Calculated properties

Calculations on Ir(acac)(CO)2* → Ir(CO)2* + acac* on Ir(211) with 7.7 CO nm⁻² preadsorbed (1.82 nm² cell, acac: acetylacetonate) with RPBE//rev-vdW-DF2 yield an ETS relative to the gas-phase reactant of 2.13 eV and an ETS(covered) − ETS(clean), both relative to the gas phase of 4.18 eV.